DFT results

Within PBEsol, PdCoSb₂ [P-3m1, trigonal] is found to have a lowest optical phonon at the zone centre (negative if imaginary) of 105.7 cm⁻¹. Within PBEsol, Al₄CoIr₂ [R-3m, rhombohedral] is found to have a lowest optical phonon at the zone centre (negative if imaginary) of 73.79 cm⁻¹. Within PBEsol, Pt3Au2Cu4 [C2/m] is found to have a lowest optical phonon at the zone centre (negative if imaginary) of 62.70 cm⁻¹. CoHf₃Ge₂ [Pnma, orthorhombic] was studied in PET-OMat-S (machine-learned potential), where its lowest optical phonon at the zone centre (negative if imaginary) equals 40.34 cm⁻¹.